DFT results

r²SCAN predicts that LiCaN in Pnma, #62 has a K0 of 75 GPa. r²SCAN predicts that ZrNb₂N in P4/nmm, #129 has a K0 of 199 GPa. r²SCAN gives Cu₄Ag in I4/m, #87 a K0 of 146 GPa. r²SCAN predicts that SrCu₅P₃ in Cmcm, #63 has a K0 of 109 GPa. r²SCAN predicts that Cu₆PbSn in Pmm2, #25 has a K0 of 104 GPa. r²SCAN predicts that Ba₃MgIr₂O₉ in P6₃/mmc, #194 has a K0 of 121 GPa. r²SCAN gives doubly ordered perovskite NaYNiWO₆ a K0 of 151 GPa. r²SCAN+rVV10 gives Ba₂Ni₂Ga in R3̄m, #166 a K0 of 28 GPa. r²SCAN predicts that Hf2CuAs in P21/m has a K0 of 153 GPa. r²SCAN predicts that L12 Mn₃Sb in Pm3̄m, #221 has a K0 of 71 GPa. r²SCAN gives KSrBi₂ in P4/mmm, #123 a K0 of 19 GPa. r²SCAN+rVV10 gives Ca₅Ga₂Bi₆ in Pbam, #55 a K0 of 38 GPa.